With HSE06 hybrid DFT, we obtain for a hexagonal ordered Li3As0.5Sb0.5(11-20) slab (P-6m2, hexagonal) (4.5 Å film) a calculated electronic band gap of 1.47 eV.